{"formula": "In₃Al₂As₃Sb₂", "sg": "No. 8", "xc": "r²SCAN+rVV10", "theoretical occupied-unoccupied gap [eV]": 0.000}
{"formula": "Al3AsSb2", "sg": "P3m1", "case": "neutral Sb vacancy (site 4 of 4), 36-atom cell", "xc": "HSE06", "theoretical occupied-unoccupied gap [eV]": 0.000, "total magnetization of the cell [μB]": 1, "largest on-site spin moment [μB]": 0.067}